crystal	space group	case	method	remark	result
gaseous Zr(OH)2⁺	-	doublet, cation of: dihydroxozirconium	ωB97X-D3(BJ)	-	E_ZPE 0.708 eV; lowest harmonic vibrational wavenumber 159 1/cm; highest vibrational frequency in the harmonic approximation 3902 1/cm
Σ19 (331)[1-10] symmetric tilt grain boundary in L12 Al3Sc	-	-	r²SCAN	-	radius of the largest empty sphere, measured to the nearest atom center 2.37 Å
gas-phase dissociative ionization e⁻ + Cl2 → Cl⁺ + Cl + 2 e⁻	-	parent molecule: chlorine	r2SCAN-D4//ωB97X-D3(BJ)	-	Eth (thermochemical, 0 K) 15.50 eV
OH-terminated amorphous SiO2 (4.1 OH nm⁻²)	-	band of the N-C stretch of CH3 bonded to N (mixed with the C-C stretch of CH3 bonded to C; the lower in wavenumber of 2 such; 2 modes per cell) at the reacting site before the step O-H* + O-Hf(NEtMe)3* → (O)2Hf(NEtMe)2* + HNEtMe (earlier: Hf(NEtMe)4 binds at O-H and loses NEtMe as HNEtMe), 1.5 nm² cell	r2SCAN+rVV10	not checked against measurements; one small patch, and a learned potential made the glass	IR intensity per cell with the field normal to the surface 32 km/mol
am-InGaZnO4	-	O atom (bonded to 2 In, 1 Ga and 1 Zn; to 3 In, 1 Ga and 1 Zn without the defect; 2.87 Å from the defect) at an O vacancy (charge 0; the missing O was bonded to 3 In and 1 Ga; nearest metals In at 1.8 Å, In at 2.0 Å, In at 2.2 Å, Ga at 2.4 Å and Ga at 3.3 Å)	LAK on r2SCAN geometries	such values missed their lab check; a learned potential made the glass	NQCC C_Q for ¹⁷O 1.23 MHz
ordered Hf0.5Zr0.5O2	Pc, #7	Al_Zr, polar orthorhombic phase, Hf and Zr in alternate (001) planes, charge 0, spin 1/2, about C1 symmetry, nucleus: Al with 6 O at 1.92 to 2.00 Å, part of the defect, 1.97 Å from the atom with the most spin	DD-PBE0 on HSE06 geometries	a lower, rearranged state exists; the isotropic part lacks core polarization	a_iso(²⁷Al) -24.4 MHz; ²⁷Al anisotropic hyperfine constant b (A∥ = a + 2b) 0.94 MHz
H/Si(110) (H-capped everywhere but the reacting site)	-	band of the bend of SiH bonded to three Si (2 modes per cell) at the reacting site after the step SiH2CH3* → SiH* + CH4(g) (at two bonded surface atoms (Si-SiH2CH3 and Si-H)), 1.3 nm² cell	r2SCAN+rVV10	not checked against measurements; this method's intensities are noisy on Si and Ge, and weak ones by twofold or more; the product may have lower forms	IR intensity per cell with the field normal to the surface 2.8 km/mol
gas-phase dissociative electron attachment e⁻ + Mo(NtBu)2Me → Mo(NtBu)Me + NtBu⁻	-	-	ωB97M-V//ωB97X-D3(BJ)	not checked against measurements; the double hybrid and the other functionals disagree	Eth (thermochemical, 0 K) 4.37 eV
amorphous indium gallium zinc oxide with an atomic ratio of In:Ga:Zn = 3:2:1	-	O atom (bonded to 2 In and 1 Ga at 1.78 to 2.30 Å), defect-free, quenched sample 2	HSE06 on r2SCAN geometries	such values missed their lab check; a learned potential made the glass	NQCC C_Q for ¹⁷O 5.06 MHz
atomic Cl adsorbed on Sc/Si-terminated ScSi(010) (axes c < a < b)	-	-	detailed balance with unit sticking on RPBE//rev-vdW-DF2	the same calculation in rev-vdW-DF2 missed its lab check on binding energies; the program warned about an electronic state	log10(kd/s⁻¹) for desorption at 200 °C -33.0; log10(kd/s⁻¹) for desorption at 300 °C -24.8; log10(kd/s⁻¹) for desorption at 400 °C -19.0
dangling bond of a carbon antisite (top-layer silicon site, bonded to three carbon atoms) near the polar-face 4H-SiC–SiO2 interface of model 4	-	1.1 Å into the 4H-SiC from interface 1, the Si face, (0001), of 4H-SiC against SiO2	TASK	one site in one model; shallow levels aren't counted	stable charge state at the VBM of 4H-SiC 1 e; stable defect charge in the n-type limit (EF = E_CBM) of 4H-SiC 0.00 e
tantalum disilicide	P6_222, #180	Ti_Ta	RPBE	not checked against measurements	E_f − E_f,min for Ti sites, Ta-rich limit bounded by zero native defect formation energy 0.65 eV; E_f − E_f,min for Ti sites, Si-rich limit bounded by zero native defect formation energy 0.00 eV; formation energy above that of the most favorable Ti site, for chemical potentials at the middle of their allowed range 0.00 eV
W self-diffusion along the Σ7 (321)[-111] symmetric tilt grain boundary in bcc W	-	-	RPBE	the same calculation in r2SCAN missed its lab check	activation energy for W vacancy migration along [-111] 1.52 eV; activation energy for W vacancy migration along [1-45] 1.63 eV; Em of the W self-interstitial along [-111] 0.66 eV; Em of the W self-interstitial along [1-45] 3.42 eV
bare Cu(111) surface	-	surface Cu atom (bonded to 9 Cu, and to O of the adsorbate; 0.1 Å above the adsorbate-free surface's top heavy atom) beside intact adsorbed EtOH, coverage 1.14 per nm²	PBEsol ΔSCF on r2SCAN+rVV10 geometries	-	BE(Cu 2p3/2) relative to the Fermi edge with single-line experimental calibration 932.43 eV; Cu 2p3/2 BE shift from the substrate signal -0.38 eV
F substituting for one Ti atom at a depth of 4.2 Å in Al-terminated γ-TiAl(110)	-	indices of the four-atom cell, F relaxes off the site	BEEF-vdW on rescaled rev-vdW-DF2 geometries	the same calculation in rev-vdW-DF2 missed its lab check on pure metals	energy to replace one titanium atom with fluorine, referred to gaseous HF less half a molecule of H2 and to solid titanium 1.70 eV
amorphous In-Ga-Zn oxide (In:Ga:Zn = 1:4:1)	-	Ga atom (neighbours O at 1.82, 1.86, 1.86 and 1.92 Å; nearest metal Ga at 3.06 Å; 2.2 Å from the defect) at an O vacancy (charge +2; the missing O was bonded to 3 Ga; nearest metals Ga at 2.0 Å, Ga at 2.1 Å, Ga at 2.2 Å, Ga at 2.9 Å and Ga at 3.5 Å)	LAK ΔSCF on r2SCAN geometries	not checked against measurements; a learned potential made the glass; includes a lasting rearrangement of the glass; without the cell's charged background, about 0.2 eV higher per unit of positive charge	XPS chemical shift ΔEb of the Ga 2p level relative to its mean in the defect-free film 0.52 eV
rhodium aluminide	Pm-3m, #221	freestanding NW (wire axis ∥ [110], D = 1.2 nm), 36 atoms per repeat, as Al18Rh18, 300 K, current along the wire	PBEsol + non-self-consistent spin-orbit coupling on rescaled r2SCAN geometries	not checked against measurements; a slightly lower magnetic state may exist	G_ball (ΔEF = -0.2 eV) 6.60 G₀; G_ball (ΔEF = -0.1 eV) 8.39 G₀; G_ball (ΔEF = +0.1 eV) 9.17 G₀; G_ball (ΔEF = +0.2 eV) 6.61 G₀
the gas-phase abstraction TaI5 + H → TaI4 + HI	-	-	ωB97X-D3(BJ)	-	ΔSr(T = 298 K, P = 1 bar) 59.6 J/(mol K); zero-point energy correction to the reaction enthalpy 12.2 kJ/mol
bare Ru(0001)	-	reaction C6H17N2Si* + NH3 → SiMe2(NMe2)2 + NH2* at a full inhibitor layer of bis(dimethylamino)dimethylsilane (bound by SiMe2(NMe2)2 → SiC6H17N2* + ½ H2; 1.9 per nm²), 1.57 nm² cell, gas at 10 Pa	transition-state theory on r2SCAN+rVV10	this method missed its lab check on layers' densities and losses; the reference surface relaxed to a lower form	Arrhenius activation energy referenced to the adsorbed state at 250 °C 0.97 eV; log10(ν / s⁻¹) of the reaction out of the adsorbed state at 250 °C 13.0; log k (base 10, k in s⁻¹) for the surface reaction from the adsorbed state at 250 °C 3.7; log10 of the reverse rate constant in s⁻¹ at 250 °C 4.7; activation energy from the local Arrhenius slope for gaseous product desorption at 250 °C 1.15 eV; log10 of the frequency factor for desorption of the gaseous product in s⁻¹ at 250 °C 21.3
freestanding polar orthorhombic (Pmn2_1) HfO2 (110) slab with 5 cation layers	-	indexed on a 3.4 × 5.1 × 3.8 Å cell, with 4 H2O taken up on each face per 47 Å² cell	PBEsol on r2SCAN+rVV10 geometries	not checked against measurements	formation energy relative to monoclinic P21/c bulk and gas-phase H2O at 0 K -16.6 meV per cation; energy of the parent bulk crystal relative to the bulk monoclinic (P21/c) phase 115.1 meV per cation
the gas-phase oxidative addition Ru(dmbd)(CO)2 + H2O → RuH(dmbd)(OH)(CO)2	-	dmbd: 2,3-dimethylbutadiene	ωB97X-D3(BJ)	-	entropy change from separated reactants to the transition state on the singlet potential energy surface at 298 K and 1 bar -156.9 J/(mol K); ZPE contribution to ΔH‡ relative to the separated reactants on the singlet surface -1.7 kJ/mol
α-gallium nitride	-	H_i–V_N center, net spin 1 μB at charge +1 and 0 μB at charge 0	HISS	one charge is never the lowest (negative U); such values missed their lab check	ΔE_rel at q = +1, initial geometry q = 0 1.18 eV; Huang–Rhys factor for lattice relaxation after the charge-state change 0 → +1, evaluated in charge state +1 40; effective harmonic phonon energy of the q = +1 potential energy curve in the +1/0 configuration coordinate diagram 27 meV; ΔE_rel at q = 0, initial geometry q = +1 1.20 eV; Huang–Rhys factor for lattice relaxation after the charge-state change +1 → 0, evaluated in charge state 0 36; effective harmonic phonon energy of the q = 0 potential energy curve in the +1/0 configuration coordinate diagram 30 meV
bare Mo(110) surface	-	Si atom (in C6H16NSi; bonded to 2 H and N, and to 3 Mo of the surface) of reacted SiH3(NiPr2) (split into C6H16NSi (on Mo) and H (on Mo)), coverage 0.89 per nm²	PBEsol ΔSCF on r2SCAN+rVV10 geometries	not checked against measurements; other products may be lower	Si 2p3/2 binding energy plus the adsorbate-free surface's work function, minus the 2p3/2 binding energy of Si bonded to 3 H and N in gaseous SiH3(NiPr2) -1.63 eV
fcc Rh symmetric tilt Σ5 (310)/[001] GB with Ni solute	-	substituting on the most compressed Rh site, one solute atom per 0.91 nm²	r²SCAN	this method missed its lab check	segregation energy relative to a substitutional site in bulk Rh (negative = favorable segregation) 0.02 eV